Simulation summary

HSE06 ΔSCF on r²SCAN geometries predicts that the O atom (of those within 4 Å) whose 1s level changes most at an O vacancy holding one H (charge +1) in amorphous InGaZnO4 quenched at 3 K/ps (remark: not checked against measurements; a learned potential made the glass; some sites include a lasting rearrangement of the glass) has a 1-standard-deviation spread of the O 1s XPS chemical shift over 21 sites of 0.50 eV. r²SCAN ΔSCF gives the O atom (of those within 4 Å) whose 1s level changes most at an O vacancy holding one H (charge -1; with two electrons trapped on metals) in In-Ga-Zn oxide (amorphous, 5:1:6 metal atomic ratio) (remark: not checked against measurements; a learned potential made the glass; most sites may ionize in a larger cell; some sites aren't minima in HSE06; some sites include a lasting rearrangement of the glass; most sites are probably less stable than at charge +1) a 1-standard-deviation spread of the O 1s XPS chemical shift over 12 sites of 0.47 eV. HSE06 ΔSCF on r²SCAN geometries gives the O atom (of those within 4 Å) whose 1s level changes most at an O vacancy holding one H (charge +1) in In-Ga-Zn oxide (amorphous, 3:1:2 metal atomic ratio) (remark: not checked against measurements; a learned potential made the glass; some sites aren't minima in HSE06; some sites include a lasting rearrangement of the glass) a 1-standard-deviation spread of the O 1s XPS chemical shift over 19 sites of 0.42 eV. r²SCAN ΔSCF predicts that the O atom (of those within 4 Å) whose 1s level changes most at an O vacancy holding one H (charge -1; with two electrons trapped on metals) in amorphous In-Ga-Zn oxide (In:Ga:Zn = 4:1:1) (remark: not checked against measurements; a learned potential made the glass; most sites may ionize in a larger cell; some sites aren't minima in HSE06; some sites include a lasting rearrangement of the glass; most sites are probably less stable than at charge +1) has a 1-standard-deviation spread of the O 1s XPS chemical shift over 10 sites of 0.31 eV. HSE06 ΔSCF on r²SCAN geometries predicts that a hydroxyl's O at interstitial H (charge +1) in amorphous In-Ga-Zn oxide (In:Ga:Zn = 2:1:2) (remark: a learned potential made the glass; some sites aren't minima in HSE06; some sites include a lasting rearrangement of the glass) has a 1-standard-deviation spread of the O 1s XPS chemical shift over 14 sites of 0.44 eV. HSE06 ΔSCF on r²SCAN geometries predicts that a hydroxyl's O at interstitial H (charge +1) in amorphous oxide of In and Zn in the atomic ratio 5:1 (remark: a learned potential made the glass) has a 1-standard-deviation spread of the O 1s XPS chemical shift over 8 sites of 0.36 eV. LAK ΔSCF on r²SCAN geometries predicts that the O atom (of those within 4 Å) whose 1s level changes most at an O vacancy (charge +2) in amorphous oxide of Ga and Zn in the atomic ratio 1:1 (remark: not checked against measurements; a learned potential made the glass; some sites include a lasting rearrangement of the glass) has a 1-standard-deviation spread of the O 1s XPS chemical shift over 8 sites of 0.74 eV. r²SCAN ΔSCF predicts that the O atom (of those within 4 Å) whose 1s level changes most at an O vacancy holding one H (charge +1) in amorphous oxide of In and Zn in the atomic ratio 1:5 (remark: not checked against measurements; a learned potential made the glass; some sites include a lasting rearrangement of the glass) has a 1-standard-deviation spread of the O 1s XPS chemical shift over 6 sites of 0.48 eV.